Computed values

| Formula | Space group | Method | Result |
|---|---|---|---|
| AgBiFe2O6(O2) | P1 | r2SCAN+U | Bader partial charge averaged over Ag sites 1.15 e; Bader partial charge averaged over Bi sites 2.06 e; Bader partial charge averaged over Fe sites 1.92 e; Bader partial charge averaged over O sites -0.88 e |
| KLiMo$_{4}$Nd$_{2}$O$_{16}$ | C2/c | r2SCAN meta-GGA | number of 2p electrons per oxygen atom in filled states 4.8; O 2p-band center vs. VBM (occupied states) -2.09 eV |